Simulation summary

compound & system & method & remark & electron-impact TICS at 12 eV [Å²] & electron-impact TICS at 15 eV [Å²] & electron-impact TICS at 20 eV [Å²] & electron-impact TICS at 30 eV [Å²] & electron-impact TICS at 50 eV [Å²] & electron-impact TICS at 70 eV [Å²] \\
\hline
gaseous AlH2Br & name: bromodihydridoaluminium & binary-encounter-Bethe (BEB) theory on G0W0 levels//ωB97X-D3(BJ) & not checked against measurements & 0.255 & 1.72 & 4.08 & 6.74 & 8.25 & 8.19 \\